DFT results

- alpha-GaN, Ga-on-N antisite defect, total magnetic moment 1 μB for q = +3 and 2 μB for q = +2, metastable configuration at q = +2: HSE06 hybrid DFT (remark: one charge is never the lowest (negative U); such energies were too low in their lab check) Eem for electron capture at q = +3 (vertical, if radiative) 0.74 eV, E_abs for electron photoemission to the conduction band from q = +2 (vertical) 3.00 eV, Eem for hole capture at q = +2 (vertical, if radiative) 0.21 eV, vertical optical ionization energy, hole to the valence band, initial charge state +3 2.48 eV
- quartz (SiO2) in P3_221, O vacancy next to Hf substituting for Si, N↑ − N↓ equivalent to 1 μB at q = +1 and 0 μB at q = 0: HISS (remark: one charge is never the lowest (negative U); such values missed their lab check) Eem for electron capture at q = +1 (vertical, if radiative) 4.05 eV, E_abs for electron photoemission to the conduction band from q = 0 (vertical) 7.28 eV, Eem for hole capture at q = 0 (vertical, if radiative) 1.69 eV, vertical optical ionization energy, hole to the valence band, initial charge state +1 4.92 eV